## (010) As2 Ga3 P1 surface [Imm2], 18.0 Å thick film
DFT-LDA results
remark: doubtful: it includes the strain energy of another functional's geometry
surface energy: 0.8 J m⁻²

## (10-10) wurtzite indium mononitride surface [P63mc], 12.3 Å thick film
MACE-MPA-0+D3(BJ) (machine-learned potential) results
surface energy: 1.6 J m⁻²

## (111) fcc nickel surface, 7.9 Å thick film
DFT (PBE) results
remark: doubtful: it includes the strain energy of another functional's geometry
surface energy: 2.2 J m⁻²
experimental value: Ni (Fm-3m): mean surface energy 1.9 J/m² (at high temperature, weighted wire creep)

## alpha-PbO2-type SnO2 [Pbcn], (001) surface, 7.9 Å film
DFT (PBE) results
surface energy: 1.4 J m⁻²

## CuCrS2 [R3m], (11-20) surface, 5.2 Å film
r2SCAN meta-GGA results
remark: doubtful: it includes the strain energy of another functional's geometry
surface energy: 0.8 J m⁻²

## (110) L10 NiPd surface, 9.6 Å thick film
EAM (force field) results
surface energy: 1.6 J m⁻²

## scandium indium nitride (ScInN2) [R-3m], (11-20) facet, 4.9 Å thick film
r2SCAN meta-GGA results
remark: doubtful: it includes the strain energy of another functional's geometry
surface energy: 2.5 J m⁻²

## (11-20) gallium monoselenide surface [P63/mmc], 5.7 Å thick film
PET-MAD-S 1.6 (machine-learned potential) results
surface energy: 0.4 J m⁻²

## calcium mercury fluoride (CaHgF4) [Cmmm], (100) facet, 10.9 Å thick film
PBE+D3 results
surface energy: 0.6 J m⁻²

## CrSn2 intermetallic [P6222], (0001) facet, 12.4 Å thick film
PET-OMat-S (machine-learned potential) results
surface energy: 0.3 J m⁻²

## (10-10) carborundum surface [P63/mmc], 7.4 Å thick film
PBE+rVV10L results
remark: doubtful: it includes the strain energy of another functional's geometry
surface energy: 3.3 J m⁻²
experimental value: SiC (phase not stated): mean surface energy 2.8 J/m² (ceramic)

## BaNa9 intermetallic [P-6m2], (11-20) facet, 3.9 Å thick film
WC results
remark: doubtful: it includes the strain energy of another functional's geometry
surface energy: 0.3 J m⁻²

## indium gallium sulfide (InGaS3) [C2/m], (100) facet, 8.0 Å thick film
r2SCAN meta-GGA results
surface energy: 0.3 J m⁻²

## MgAl [R-3m], (10-10) surface, 14.0 Å film
DFT (PBEsol) results
surface energy: 0.9 J m⁻²

## TaNbP2 [Pmm2], (110) surface, 5.9 Å film
DFT (PBEsol) results
surface energy: 2.6 J m⁻²

## sodium cadmium antimonide (NaCdSb) [Pnma], (010) facet, 7.1 Å thick film
DFT (PBEsol) results
surface energy: 0.4 J m⁻²